Simulation summary

* a-Al₂O₃ (7.2 OH/nm²), band of the Al-O stretch of OH bonded to Al (one mode per cell) at the reacting site before the step O-H* + SiMe3(NMe2) → O-SiMe3* + HNMe2, computational cell 1.1 nm² in area: rev-vdW-DF2 (remark: one small patch, and a learned potential made the glass) d_avg of the bonds involved in the stretching mode 1.729 Å
* C (space group Fd-3m), Al_C–N_C complex, charge -1, spin 1/2, about Cs symmetry, nucleus: C with 4 C at 1.53 to 1.55 Å, 2.36 Å from the atom with the most spin: HSE ¹³C Fermi contact term a 20.3 MHz, dipolar ¹³C hyperfine coupling constant T (A∥ = a_iso + 2T) 1.56 MHz, spin density integrated over the atom's Voronoi cell 0.016 electrons, s-orbital spin population in the atom's PAW sphere 0.003 electrons, site-projected net spin of p character (PAW sphere) 0.006 electrons
* AlCV₂ (space group P6₃/mmc), Cr_V defect: RPBE on r²SCAN geometries Cr magnetic moment 0 μB
* La₂O₃(0001) (hexagonal, hydroxylated, 10.0 OH/nm²), band of the O-H stretch of weakly hydrogen-bonded OH bonded to three La (the lower in wavenumber of 2 such; one mode per cell) at the reacting site before the step O-H* + HfCl4 → O-HfCl3* + HCl, computational cell 1.2 nm² in area: rev-vdW-DF2 (remark: one of several forms of this termination) d_avg of the bonds involved in the stretching mode 0.977 Å
* reaction Al(C₂H₅)₃* → Al(C₂H₅)₂* + C₂H₅* on Al-terminated Al₃Ti(110) precovered with 5.0 C₂H₅ per nm², slab area 1.4 × 10⁻¹⁴ cm² per cell: r²SCAN+rVV10//rev-vdW-DF2 (remark: the same calculation in rev-vdW-DF2 missed its lab check on clean surfaces' barriers; the layer rearranges into a higher form than its reference, and a lower one may exist; further bonds break past the saddle) Ea,app (from the gas-phase reactant) 0.31 eV
* (101) surface of α-cristobalite SiO₂ with a single-silanol density of 4.9 nm⁻², Si atom (in a molecule with no bond to the surface; bonded to H, 2 O and C) of intact adsorbed SiHMe(OEt)2, surface coverage 0.61 nm⁻²: HSE06 ΔSCF on r²SCAN+rVV10 geometries (remark: its lab check passed, but had no case like this) Si 2p3/2 core-level binding energy (CLBE, from the surface's pre-adsorption vacuum level, aligned to one measured peak) 107.60 eV, Si 2p3/2 CLS relative to the substrate component -1.09 eV
* bixbyite In₂O₃ (space group Ia-3), Mg_In–V_In complex, ground-state configuration in each charge state: r²SCAN (remark: the supercell may bias an open shell's anisotropy; not checked against measurements) min. slope of formation energy vs. (001) biaxial tensile strain across orientational variants of the defect, q = -1, EF = VBM -13 meV/%, maximum dE_f/dε over defect orientations for biaxial tensile strain in the (001) plane, q = -1, EF at the VBM 70 meV/%, lowest slope of formation energy vs. tensile strain among defect orientations, uniaxial stress along [110], charge -1, Fermi level at the valence band maximum -39 meV/%, strain coefficient of the formation energy (tension positive) for uniaxial loading along [110] with free lateral relaxation, most positive over orientations, charge -1, Fermi level at EV 86 meV/%
* a-InGaZnO (In:Ga:Zn = 2:1:3), In atom (neighbours O at 2.18, 2.22, 2.22, 2.25 and 2.44 Å; H at 1.79 Å; nearest metal Zn at 3.00 Å; 1.79 Å from the defect) at an O vacancy holding one H (charge -1; as H on metal; the missing O was bonded to 3 In; nearest metals In at 2.1 Å, In at 2.6 Å, In at 2.6 Å, Ga at 2.6 Å and Ga at 3.1 Å): LAK on r²SCAN geometries (remark: such values missed their lab check, which had only other elements; a learned potential made the glass; the structure isn't a minimum in HSE06; it may ionize in a larger cell; metals trap two of the electrons, and in HSE06 such forms are almost never as stable as charge +1) QCC C_Q for In-115 -307 MHz, electric-field-gradient (EFG) asymmetry η 0.53
* V_In near the HfO₂/In-terminated InAs(001) interface, within the InAs layer, 1.0 Å from its lower (001) face (cation-terminated) adjoining HfO₂ at interface 2, first shell 2 As + 2 O: HISS (remark: one site in one model; one charge is only metastable; the defect moves or rebonds away from this site; the same calculation in HSE06 missed its lab check) Et − Ev (+3/+2), InAs 0.72 eV, Et − Ev (+1/0), InAs 1.16 eV, Et − Ev (+1/-1), InAs 1.03 eV, Et − Ev (0/-1), InAs 0.90 eV
* [La(SO₄)(OH)(H₂O)₆]⁰(aq), distorted dodecahedral, singlet, ligand bound by 1 sulfuryl O; ligand, in any protonation state: sulfate: B3LYP-D4/C-PCM with no outer waters d(O–H) of the most positively charged hydrogen 0.971 Å, zero point energy EZP 451.7 kJ mol⁻¹, number of atoms directly bonded to the lanthanum atom 8
* Al₃InP₄ (space group P-43m), Sc_In defect, ordered structure, atoms exchanged with the bulk elements: rev-vdW-DF2 with HSE06 band edges (remark: not checked against measurements) formation energy for EF in the middle of the band gap -1.11 eV, favoured charge state with the Fermi energy at the middle of the band gap 0.00 e
* Si2CN4 (space group Aea2), La on C's site: r²SCAN d_min(La–N), q = 0 2.04 Å, La displacement from the ideal lattice site, charge state 0 1.84 Å, d_min(La–N), q = -1 2.07 Å, La displacement from the ideal lattice site, charge state -1 1.73 Å, d_min(La–N), q = -2 2.11 Å, La displacement from the ideal lattice site, charge state -2 1.86 Å
* reaction Si2Cl6* → 2 SiCl3* on Si-terminated tetragonal MoSi2(112) precovered with 3.2 PF3 per nm², slab area 1.24 × 10⁻¹⁴ cm² per cell: harmonic transition-state theory on optB88-vdW//rev-vdW-DF2 (remark: the same calculation in rev-vdW-DF2 missed its lab check on clean surfaces' barriers; a lower path may have been missed; only an estimate, as no saddle converged; may be too fast, as any rise to the separated fragments isn't counted) log10 of the reactive sticking coefficient at 300 °C, neglecting site blocking by the layer -2.0
* SiO₂ (nitrided) on SiC (4H polytype, polar planes), N atom (bonded to 3 Si at 1.71 to 1.89 Å; 2.4 Å from the defect's centre; 1.1 Å into the amorphous SiO2 from the interface at the Si face (0001) of 4H-SiC) at interstitial H (charge -1; 2.1 Å into the amorphous SiO2 from the interface at the Si face (0001) of 4H-SiC) in a stack: HSE06 ΔSCF (remark: atoms' shifts narrowly missed their lab check; one small model of the interface) EB(N 1s, with defect) − EB(N 1s, same atom without defect) -1.82 eV
* amorphous In-Ga oxide (In:Ga = 2:1), O atom (bonded to 2 In and 1 Ga; 3.14 Å from the defect) at interstitial H (charge +1; as a hydroxyl; nearest metals In at 2.5 Å, In at 2.6 Å, In at 2.8 Å, Ga at 2.8 Å and In at 3.1 Å): r²SCAN (remark: such values missed their lab check; a learned potential made the glass) C_Q(¹⁷O) 3.89 MHz, electric-field-gradient (EFG) asymmetry η 0.49
* a shorted capacitor of wurtzite Al0.67Sc0.33N (0001) between Mo(110) electrodes, 8 cation planes thick, ordered alloy with zigzag chains of the rarer cation, bcc Mo strained to fit the film, single domain, with Ti in place of the metal of the electrode's first plane at its top interface, polarized toward the top interface, at the interface that the polarization points away from: r²SCAN+rVV10 (remark: not checked against measurements; an interface reacted) d_int (last cation plane of the film to first plane of the electrode) 2.54 Å, rumpling of the electrode's first atomic plane 0.29 Å, Bader charge per unit area of the electrode half nearer the interface 3.23 e/nm², average Bader charge of the film's outermost N atoms -2.02 e, furthest extent of the film's nitrogen beyond its last cation layer towards the electrode 0.85 Å
* reaction [Sn(HSO₄)(H₂O)₄]⁺ ⇌ [Sn(SO₄)(H₂O)₃] + H₂O + H⁺ in aqueous solution, ligand, in any protonation state: sulfate: ωB97M-V/SMD//B3LYP-D4 with 12 explicit outer waters plus a DLPNO-CCSD(T) correction found without them (remark: the same calculation in ωB97M-V/SMD missed its lab check; the method's mean absolute error on like measurements is 1.9 log units) −log Ka at 25 °C -2.7
* reactant complex of the gas-phase oxidative addition Ru(dmbd)(CO)2 + H2S → RuH(dmbd)(SH)(CO)2, singlet; dmbd: 2,3-dimethylbutadiene: PBE0-D3(BJ)//ωB97X-D3(BJ) (remark: not checked against measurements) enthalpy minus the summed enthalpies of the isolated reactants, all at 298 K -94.9 kJ mol⁻¹
* N₂OSi₂ (space group Cmc2₁), B_Si–O_N complex, charge +1, spin 1/2, about C1 symmetry, nucleus: B with 1 O at 1.35 Å and 2 N at 1.44 to 1.55 Å, part of the defect, 1.55 Å from the atom with the most spin: HSE (remark: in a test radical the isotropic part was over 25% off the all-electron value) ¹¹B isotropic HFCC -22.3 MHz, axial part b of the boron-11 hyperfine tensor (where A∥ = a + 2b) 2.82 MHz
* O_i near the a-HfO₂/a-In₂O₃ interface, 1.7 Å into the amorphous HfO2 from interface 2, bonded to 2 In + 1 O at charge +2, bonded to 2 Hf + 1 In at charge -2, Fermi level at the VBM of amorphous In2O3, against O2 molecules: HISS (remark: one site in one model; not converged with the cell's size; not checked against measurements) defect formation energy in charge state 0 1.02 eV
* conversion of adsorbed NH₃ and adsorbed oxygen into adsorbed NH₂ and adsorbed OH on Al/Ru-terminated RuAl(110): rev-vdW-DF2 (remark: this method missed its lab check; the barrier may be too low, as DFT didn't follow the whole path) Ea relative to separately adsorbed reactants 1.14 eV
* ligand-exchange intermediate for Mo(CH₂CHCH₂)₄(g) + AlCl₃(g) → Mo(CH₂CHCH₂)₃Cl(g) + Al(CH₂CHCH₂)Cl₂(g), S = 0, new bonds formed and old bonds not yet broken: PW6B95-D3(BJ)//ωB97X-D3(BJ) (remark: not checked against measurements) enthalpy minus the summed enthalpies of the isolated reactants, all at 298 K -45.1 kJ mol⁻¹
* amorphous In-Zn oxide (In:Zn = 2:1), O atom (bonded to 4 In; 3.11 Å from the defect) at an O vacancy (charge +2; the missing O was bonded to 3 In; nearest metals In at 2.3 Å, In at 2.7 Å, In at 2.8 Å, Zn at 2.9 Å and Zn at 3.0 Å): r²SCAN (remark: such values missed their lab check; a learned potential made the glass; includes a lasting rearrangement of the glass) C_Q(¹⁷O) -2.68 MHz, electric-field-gradient (EFG) asymmetry η 0.53
* homogeneous gas reaction SiCl(CH₃)₃ + CH₃ → SiCl(CH₂)(CH₃)₂ + CH₄ (abstraction route): CCSD(T)//ωB97X-D3(BJ) (remark: the same calculation in ωB97M-V missed its lab check on activation energies) activation enthalpy at 298 K relative to the separated reactants on the doublet surface 52.6 kJ mol⁻¹
* monoclinic O₂Zr, Sc_Zr–Y_Zr complex, charge -1, spin 1/2, about C1 symmetry, nucleus: O with 1 Sc at 2.15 Å, 1 Zr at 2.18 Å and 1 Y at 2.36 Å, with the most spin: HSE (remark: this charge is never the stable one) ¹⁷O HFC principal value Aii (lowest in magnitude) 82.6 MHz, oxygen-17 hyperfine interaction tensor eigenvalue with the middle absolute value 83.3 MHz, largest-magnitude principal value of the ¹⁷O hyperfine tensor -291 MHz, core contribution to the ¹⁷O Fermi contact term 106 MHz
* a-InGaZnO (In:Ga:Zn = 1:1:4), In atom (bonded to 5 O at 2.07 to 2.28 Å), defect-free, melt-quenched sample 6: r²SCAN with semicore states (remark: such values missed their lab check, which had only other elements; a learned potential made the glass) QCC C_Q for In-115 -293 MHz
* hydroxylated rutile SnO₂(110) with 4.7 terminal and 4.7 bridging OH groups per nm², reaction O-ZnEt* + H2O → O-Zn(OH)* + C2H6 (co-reactant's ligand exchange; following O-H* + ZnEt2 → O-ZnEt* + C2H6; the grafted Zn is bonded to one O and one OH of the surface), slab model with a 1.29 nm² lateral cell: r²SCAN+rVV10 (remark: sensitive to the slab's thickness) transition-state interatomic distance of the H–C bond made in the reaction 1.44 Å, transition-state interatomic distance of the Zn–O bond made in the reaction 2.12 Å, d(O–H) at the TS (bond cleaved) 1.24 Å, d(Zn–C) at the TS (bond cleaved) 2.12 Å, lower bound on the TS imaginary frequency 1381 cm⁻¹
* vacuum-separated Hf₀.₅Zr₀.₅O₂ (100) slab containing 6 cation planes and constructed from the non-centrosymmetric orthorhombic structure (space group Pca2_1), polar axis c, Hf and Zr in alternating planes, 1×2 cell, bare, doped with 2 Dy for Hf and 1 O vacancy per 51 Å² cell, dopants in the second cation layer at the face with the lower vacuum level before doping: PBEsol on r²SCAN+rVV10 geometries (remark: not checked against measurements; the doped film is only metastable) incorporation energy per Dy dopant from C-type Dy₂O₃, with monoclinic HfO₂ as by-product 0.435 eV per Dy, ΔE_vac(doped) − ΔE_vac(undoped), both taken as the originally higher-E_vac face minus the originally lower one 0.34 eV
* Ru (space group P6₃/mmc), pair of substitutional copper (replacing ruthenium) and interstitial boron atoms, cell with 96 lattice sites, defect–defect distance 3.31 Å, 3 bridging host atoms, B 6-fold coordinated to Ru: RPBE on rescaled r²SCAN geometries (remark: not checked against measurements) E_bind (> 0 attractive, < 0 repulsive) 0.111 eV
* a-InGaZnO (In:Ga:Zn = 5:1:6), O atom (bonded to 2 In and 2 Zn; to 2 In and 1 Zn without the defect; 2.60 Å from the defect) at interstitial H (charge +1; as a hydroxyl; nearest metals Zn at 2.2 Å, In at 2.5 Å, Zn at 2.5 Å, In at 2.5 Å and In at 2.6 Å): r²SCAN (remark: not checked against measurements; a learned potential made the glass; without the cell's charged background, about 0.2 eV higher per unit of positive charge; with the core hole its sign may differ) initial-state oxygen 1s core-electron binding energy minus its mean value in the film without defects 0.30 eV, initial-state ΔBE(O 1s) vs. the same atom without the defect 0.60 eV
* ferroelectric orthorhombic HfO₂, La_Hf–N_O complex, ground-state configuration in each charge state: r²SCAN (remark: not checked against measurements) trace of the relaxation volume tensor for q = +2, EF at the VBM 15.9 Å³, relaxation volume (charge state +2, electron reservoir at the CBM) 19.4 Å³, dE_f/dε_∥ ((001) biaxial strain, tension positive, charge state +2, EF = E_VBM) -213 meV/%, first derivative of the defect formation energy with respect to tensile strain, [100] uniaxial stress, q = +2, Fermi level pinned at the top of the valence band -120 meV/%
* gas-phase reaction MoH2Cp2 + Si(NH2)(OSiH3)3 → MoH(NHSi(OSiH3)3)Cp2 + H2, second reactant: a molecular model of an amino group on oxide; surface modeled: silicon oxynitride: ωB97X-D3(BJ) entropy of reaction at 298 K and 1 bar -95.1 J/(mol K), ZPE contribution to the enthalpy of reaction -14.8 kJ mol⁻¹